Calculated properties

Crystal & Space group & Case & Functional & Remark & Result \\
\hline
cubic tantalum carbide (TaC) & Fm-3m & Ru incorporated on the C sublattice (Ru_C) & RPBE on r2SCAN geometries & not checked against measurements & solution energy (against bulk Ru and diamond) 5.39 eV \\
the reaction HI* → H* + I* on Si-terminated Mo3Si(110) & - & - & RPBE//rev-vdW-DF2 & not checked against measurements & reaction energy (each species adsorbed separately) -0.89 eV \\
m-HfO2(-111)-supported Au_6 cluster (bare support) & - & adsorption only, no surface reaction & HSE06+D3(BJ)//r2SCAN+rVV10 & the same calculation in r2SCAN+rVV10 missed its lab check; rests on an intact structure that is metastable against reacting with the surface; the flat form isn't level & energy of the heaped or upright form less the flat-lying form -0.32 eV \\
reaction Ti(N(CH3)2)2Cl2* → Ti(N(CH3)2)Cl2* + N(CH3)2* on N/Ti-terminated TiN(100) & - & - & r2SCAN+rVV10//rev-vdW-DF2 & this method puts whole depositions too far uphill & reaction energy (each species adsorbed separately) 1.20 eV \\
cyclo[CH2CH2CH2CHCH]* → cyclo[CH2CH2CHCHCH]* + H* on Ni(111) & - & - & harmonic transition-state theory on rev-vdW-DF2 & this method missed its lab check on barriers & log10 of the forward rate constant in s⁻¹ (200 °C) 10.4; log10 of the forward rate constant in s⁻¹ (300 °C) 10.9; log10 of the forward rate constant in s⁻¹ (400 °C) 11.2; log10 of the backward rate constant in s⁻¹ (300 °C, per site at unit coverages) 8.1; log10 of the reaction probability per collision from the gas (300 °C) 0.0 \\
amorphous In-Ga mixed oxide with a molar In-to-Ga ratio of 1:5 & - & Ga atom (neighbours O at 1.83, 1.88, 1.97, 2.01 and 2.04 Å; H at 2.05 Å; nearest metal Ga at 2.98 Å; 2.03 Å from the defect) at an O vacancy holding one H (charge 0; as H on metal; the missing O was bonded to 3 Ga; nearest metals Ga at 1.8 Å, Ga at 2.0 Å, Ga at 2.7 Å, Ga at 3.1 Å and Ga at 3.4 Å) & LAK on r2SCAN geometries & not checked against measurements; a learned potential made the glass; the isotropic part lacks core polarization; this form is never the stable one in HSE06 & isotropic ⁶⁹Ga hyperfine coupling 85.0 MHz; principal ⁶⁹Ga hyperfine value (smallest in size) 80.0 MHz; principal ⁶⁹Ga hyperfine value (middle in size) 81.0 MHz; principal ⁶⁹Ga hyperfine value (largest in size) 94.0 MHz \\
(110) 180° domain wall in orthorhombic Pca21 ZrO2 & - & a twin that exchanges a and b, by the operation (b,-a,-c) & HSE06 on r2SCAN+rVV10 geometries & not checked against measurements; the cell's two walls differ & wall energy 465.5 mJ/m²; barrier for the whole wall to move one step (with oxygen staying in its cation tetrahedron) 49.6 mJ/m² \\
Ta(NH)Cl2* decomposition to TaCl2* and NH* over the N-terminated (10-11) facet of epsilon-TaN & - & - & RPBE//rev-vdW-DF2 & the saddle has no imaginary mode on a rigid slab; the barrier may be far too high, as the path may not begin at the reactant's lowest pose & activation barrier from the adsorbed reactant 0.96 eV \\
Ru (0001), bare & - & reaction [C2H5O]* + HfCp(NMe2)3 → NMe2* + [C2H5O]Hf(C5H5)(NMe2)2 (HfCp(NMe2)3 = (cyclopentadienyl)tris(dimethylamido)hafnium) at a full inhibitor layer of ethanol (bound by EtOH → C2H5O* + ½ H2; 5.7 per nm²), 1.57 nm² periodic slab, gas held at 10 Pa & transition-state theory on r2SCAN+rVV10 & not checked against measurements; a lower path may exist; an inhibitor lifts off the surface, over an unknown barrier; from a constrained structure, not a true saddle; with estimated vibrations & log10 of the net rate per site in s⁻¹, ignoring competing reactions (150 °C) -18.1; log10 of the net rate per site in s⁻¹, ignoring competing reactions (250 °C) -16.0; log10 of the net rate per site in s⁻¹, ignoring competing reactions (350 °C) -14.5 \\
amorphous 1:1:2 indium-gallium-zinc oxide & - & O atom (neighbours In at 2.11 Å (which has 4 O), Zn at 2.18 Å (4 O), Zn at 2.23 Å (5 O), In at 2.28 Å (5 O); 2.64 Å from the defect) at an O vacancy (charge +1; the missing O was bonded to 2 In and 1 Ga; nearest metals Ga at 1.8 Å, In at 2.2 Å, In at 2.2 Å, Ga at 3.3 Å and Ga at 3.5 Å) & LAK on r2SCAN geometries & a learned potential made the glass; it may ionize in a larger cell; this form is never the stable one in HSE06 & net s spin on the atom (in its PAW sphere) 0.007 electrons; net p spin on the atom (in its PAW sphere) 0.053 electrons \\
He + Al system (two neutral atoms in free space) & - & pair energy minus the sum of the isolated-atom energies, lowest state found & scalar-relativistic PBE0 & not checked against measurements & interaction energy (0.6 Å apart) 66.24 eV; interaction energy (0.7 Å apart) 40.77 eV; interaction energy (0.8 Å apart) 25.28 eV; interaction energy (0.9 Å apart) 15.89 eV; interaction energy (1 Å apart) 10.17 eV; interaction energy (1.1 Å apart) 6.663 eV \\
InHBr⁻ formation by electron attachment to gas-phase InHBr2 with loss of a neutral bromine atom & - & - & B2GP-PLYP-D3(BJ)//ωB97X-D3(BJ) & not checked against measurements & thermochemical threshold energy at 0 K 1.16 eV \\
aqueous [MoCl6]²⁻ ion & - & octahedral coordination, spin triplet & B3LYP-D4/C-PCM with 12 explicit outer waters & a species may have a lower form & mean bond length from Mo to Cl 2.415 Å; number of hydrogen bonds donated to the outer waters 0.00; number of hydrogen bonds accepted from the outer waters 8 \\
AlSb & F-43m & Fe on Al's site & r2SCAN+rVV10 with HSE06 band edges & this method missed its lab check & highest stable charge 0.00 e \\
Ge & Fd-3m & under a constant hydrostatic pressure of 4 GPa, in tension along [100], other stresses relaxed, stress and strain counted from the hydrostatic state & HSE06 on r2SCAN geometries & on a coarse k-mesh that may miss the band edges & band gap (at r2SCAN's highest stress) 0.00 eV \\
zinc-blende GaP & F-43m & Sb on Ga's site, charge +2, no free-carrier scattering & HSE06 (partly with r2SCAN force constants) + T-matrix and Boltzmann transport & the same calculation in r2SCAN missed its lab check on dopants that give free carriers; the defect's scattering is probably a little low & lattice thermal conductivity at 300 K (1e17 defects/cm³) 114 W/(m K); lattice thermal conductivity at 300 K (1e18 defects/cm³) 113 W/(m K); lattice thermal conductivity at 300 K (1e19 defects/cm³) 103 W/(m K); lattice thermal conductivity at 300 K (1e20 defects/cm³) 63.6 W/(m K); lattice thermal conductivity at 300 K (1e21 defects/cm³) 26.2 W/(m K) \\